DFT results

At the r2SCAN level, cubic AuPdBa2 (Fm-3m) (face: (1 0 0)) shows a surface energy of the lowest termination of (100) of 0.49 J/m².